Calculated properties

Ba8Ti3SiS16 in Cm / an independent-particle absorption spectrum (r2SCAN, shifted to HSE06's gap) / birefringence at 589 nm: 0.012 / refractive index at 589 nm: 2.33 / computed height of the onset of absorption above the band gap: 0.12 eV